Simulation summary

| Compound | Symmetry | Theory | Reflectance (450 nm) [%] | Reflectance (550 nm) [%] | Reflectance (633 nm) [%] | Reflectance (650 nm) [%] |
|---|---|---|---|---|---|---|
| AgBaSe<sub>2</sub> | P4/nmm | r²SCAN+rVV10 | 19 | 12 | 21 | 26 |